optB88-vdW//r2SCAN+rVV10 gives HfCl4 adsorbed on a full inhibitor layer of trimethoxy(phenyl)silane (bound by SiPh(OMe)3 + H* → SiC8H11O2* + CH4O; 2.5 per nm²), less one molecule per cell, on amorphous HfO2 with 6.7 OH per nm² (1.19 nm² cell) (remark: not checked against measurements; includes a rearrangement of the surface; one patch of a glass that a learned potential made; the reference layer relaxed to a lower form) a molecular adsorption energy, E(surface + molecule) − E(surface) − E(molecule) of -2.47 eV.
r²SCAN predicts that an O atom (bonded to 2 In and 1 Ga; 2.38 Å from the defect) at an O vacancy holding two H (charge 0; as two H on metals; the missing O was bonded to 2 In, 1 Ga and 1 Zn; nearest metals Ga at 2.2 Å, Zn at 2.2 Å, In at 2.2 Å, In at 2.3 Å and In at 3.6 Å) in amorphous In-Ga-Zn-O (In:Ga:Zn = 10:1:1) (remark: such values missed their lab check; a learned potential made the glass) has a ¹⁷O QCC (C_Q) of 3.73 MHz and a η_Q of 0.70.
rev-vdW-DF2 predicts that the reaction Al(Me-amd)Cl2* → AlCl2* + Me-amd* on Al-terminated RuAl(100) (Me-amd: N,N'-dimethylacetamidinate) has a r(Al···N) of the scissile bond in the transition structure of 4.31 Å, a magnitude of the imaginary vibrational wavenumber at the saddle point, slab kept rigid of 125 cm⁻¹, a Q_ads^TS (Bader, net) of -0.71 e and a zero-point energy contribution to the forward activation barrier of -0.06 eV.
r²SCAN gives P63mc GaN containing 1.2×10²¹ cm⁻³ of Mg_Ga substitutional defects (2.78% of Ga sites) (neutral dopants in a periodic supercell, undoped r2SCAN lattice parameters, without SOC) (remark: not checked against measurements) a free-hole-to-acceptor ratio p/N_A of 1.
LAK on r2SCAN geometries gives an O atom (bonded to 1 Ga and 2 Zn; 2.57 Å from the defect) at interstitial H (charge +1; as a hydroxyl; nearest metals Ga at 2.4 Å, Ga at 2.4 Å, Zn at 2.4 Å, Ga at 2.7 Å and Zn at 2.8 Å) in amorphous In-Ga-Zn-O (In:Ga:Zn = 1:2:1) (remark: such values missed their lab check; a learned potential made the glass) a ¹⁷O QCC (C_Q) of 5.19 MHz.
HSE predicts that oxygen vacancy (V_O) in a-InGaZnO4 (simulation cell of 168 atoms, sample ID 6, Fermi level at the conduction band bottom, energies vs. ½O2) (remark: a learned potential made the glass; not checked against measurements) has a formation energy E^f[X^q] of the lowest-energy site, q = +2 of 2.23 eV and a formation energy E^f[X^q] of the lowest-energy site, q = 0 of 2.73 eV.
scalar-relativistic r2SCAN predicts that a free pair of neutral krypton and thallium atoms (lowest state identified, spin-unrestricted SCF) has a net unpaired electron count at an internuclear distance of 0.35 Å of 3, a net unpaired electron count at an internuclear distance of 0.4 Å of 5, a net unpaired electron count at an internuclear distance of 0.45 Å of 3, a net unpaired electron count at an internuclear distance of 0.5 Å of 3, a net unpaired electron count at an internuclear distance of 0.6 Å of 3 and a net unpaired electron count at an internuclear distance of 0.7 Å of 3.
r2SCAN with semicore states gives an O atom (bonded to 1 In and 3 Zn at 1.89 to 2.48 Å) in amorphous In-Ga-Zn-O (In:Ga:Zn = 1:1:4) (defect-free, melt-quenched sample 4) (remark: such values missed their lab check; a learned potential made the glass) a ¹⁷O QCC (C_Q) of 3.77 MHz.
optB88-vdW//r2SCAN+rVV10 gives bis(diethylamino)silane adsorbed on a full inhibitor layer of (dimethylamino)trimethylsilane (bound by SiMe3(NMe2) → SiC5H14N* + ½ H2; 1.9 per nm²) on Ru(0001) (clean surface) (lateral cell area: 1.57 nm²) (remark: not checked against measurements; it binds more strongly between the inhibitors) a molecular adsorption energy, E(surface + molecule) − E(surface) − E(molecule) of -0.70 eV.
r²SCAN gives a Zn atom (neighbours O at 1.97, 2.09, 2.12, 2.16 and 2.21 Å; nearest metal Zn at 2.82 Å; 2.71 Å from the defect) at an O vacancy holding two H (charge +1; as two H on metals; the missing O was bonded to 2 Ga and 2 Zn; nearest metals Ga at 2.2 Å, Zn at 2.4 Å, Ga at 2.4 Å, Zn at 2.6 Å and Ga at 3.6 Å) in amorphous Ga-Zn oxide (Ga:Zn = 2:1) (remark: a learned potential made the glass; the isotropic part lacks core polarization; this form is never the stable one in HSE06) an a_iso(⁶⁷Zn) of -8.5 MHz, a principal ⁶⁷Zn HFCC (smallest in magnitude) of -8.2 MHz, an intermediate-magnitude principal component of the zinc-67 hyperfine interaction of -8.5 MHz and a largest-magnitude ⁶⁷Zn A-tensor principal component of -8.7 MHz.
HSE06 on r2SCAN geometries gives an O atom (bonded to 4 In; 3.69 Å from the defect) at an O vacancy (charge 0; the missing O was bonded to 3 In; nearest metals In at 1.5 Å, In at 1.8 Å, In at 3.0 Å, In at 3.6 Å and In at 3.7 Å) in a-In2O3 (remark: such values missed their lab check; a learned potential made the glass; the sign means little, as η is near 1) a ¹⁷O QCC (C_Q) of 3.37 MHz.
r²SCAN predicts that Ru at the Σ5 (001) twist grain boundary in bcc Mo (substituting on the most compressed Mo site, one solute atom per 0.99 nm²) (remark: this method missed its lab check) has a segregation energy relative to a substitutional site in bulk Mo (negative = favorable segregation) of -0.75 eV.
r²SCAN gives a manganese atom occupying a hafnium lattice site in monoclinic Hf1 O4 Zr1 (space group Pc) (N↑ − N↓ equivalent to 4 μB at q = -1 and 5 μB at q = -2) (remark: the host also self-traps holes; from an extrapolated curve; such barriers missed their lab check, and real ones can be far lower) a classical barrier for hole capture at charge state -2 (configuration-coordinate diagram) of 0.38 eV.
DD-r2SCAN predicts that a technetium atom occupying a gallium lattice site in β-Ga2O3 (space group C2/m) (6-fold O-coordinated Ga site, mean distance 2.00 Å, total magnetic moment 2 μB for q = +2 and 3 μB for q = +1) has a (+2/+1) double donor level above the valence band of 1.22 eV and a (+2/+1) double donor level below the conduction band of 4.32 eV.
HSE06//r2SCAN+rVV10 gives the removal of one surface atom as InCl(g) on Cl-covered InP(110) at a coverage of 12.2 Cl atoms/nm², starting from the clean surface (lateral cell area of 1.47 nm²) (remark: not checked against measurements; a rebuilt layer, which a real surface needn't reach; an upper bound) an E_removal (easiest site found, any ligands from the surface) of 1.77 eV.
PBEsol + Boltzmann transport with a constant relaxation time gives cubic Co1 V3 (space group Pm-3n) (r2SCAN lattice parameters and atomic positions) (remark: the same calculation in r2SCAN missed its lab check on Hall coefficients for a constant mean free path) an initial slope dρ_H/dB of the ordinary Hall resistivity at 295 K (negative if electron-like) of -0.185 ×10⁻¹⁰ m³/C.